Computed values

Within HSE06-D3(BJ)//r²SCAN+rVV10, bis(2,4-dimethylpentadienyl)ruthenium adsorbed on a full inhibitor layer of acetylacetone (enol) (bound by Hacac + NH2* → C5H7O2* + NH3; 3.4 per nm²) on non-crystalline Si3N4 with 4.3 surface NH2 and 4.3 surface NH per square nanometer (lateral cell area: 1.16 nm²) (remark: not checked against measurements; one patch of a glass that a learned potential made; the slab has a lower form) is found to have a molecular adsorption energy (negative if bound) of -0.71 eV.
Within rev-vdW-DF2//r²SCAN+rVV10, HfCl4 adsorbed on a full inhibitor layer of aniline (bound by aniline + OH* → C6H6N* + H2O; 4.2 per nm²), less one molecule per cell, on a-HfO2 with a surface OH coverage of 6.7 per nm² (lateral cell area: 1.19 nm²) (remark: not checked against measurements; it binds more strongly between the inhibitors; one patch of a glass that a learned potential made) is found to have a molecular adsorption energy (negative if bound) of -0.57 eV.
Within optB88-vdW//r²SCAN+rVV10, tricarbonyl(2,3-dimethylbutadiene)ruthenium adsorbed on a full inhibitor layer of bis(dimethylamino)dimethylsilane (bound by SiMe2(NMe2)2 + H* → SiC4H12N* + C2H7N; 0.7 per nm²) on model SiOCH: methylated a-SiO2, 2.8 Si-CH3 nm⁻², 1.4 OH nm⁻² (lateral cell area: 1.45 nm²) (remark: not checked against measurements; one patch of a glass that a learned potential made; the slab may have a lower form) is found to have a molecular adsorption energy (negative if bound) of -0.83 eV.
Bis(ethylcyclopentadienyl)ruthenium adsorbed on a full inhibitor layer of diethyl disulfide (bound by Et2S2 → 2 C2H5S*; 2.5 per nm²) on clean Ru(0001) surface (lateral cell area: 1.57 nm²) was studied in r²SCAN+rVV10 (remark: not checked against measurements), where its molecular adsorption energy (negative if bound) equals -0.61 eV.
Bis(tert-butylimido)bis(dimethylamido)molybdenum adsorbed on a full inhibitor layer of acetic acid (bound by AcOH → C2H3O2* + ½ H2; 7.4 per nm²), less one molecule per cell, on clean W(110) surface (lateral cell area: 1.48 nm²) was studied in rev-vdW-DF2//r²SCAN+rVV10 (remark: not checked against measurements), where its molecular adsorption energy (negative if bound) equals -0.50 eV.
HfCl4 adsorbed on a full inhibitor layer of ethanol (bound by EtOH + OH* → C2H5O* + H2O; 5.4 per nm²), less one molecule per cell, on amorphous Al2O3 with 7.2 OH per nm² (1.11 nm² cell) was studied in r²SCAN+rVV10 (remark: not checked against measurements; one patch of a glass that a learned potential made; the slab has a lower form), where its molecular adsorption energy (negative if bound) equals -1.50 eV.